Computed values

## Sc5Bi4Se, (001)-oriented film, around 15 Å in thickness, indices relative to the ordered structure's axes, outermost Bi exchanged for Sb
r2SCAN results
work function: 3.9 eV

## VMo (space group P4/nmm), (100) surface, 12.2 Å film
MS-B86bl results
work function: 3.8 eV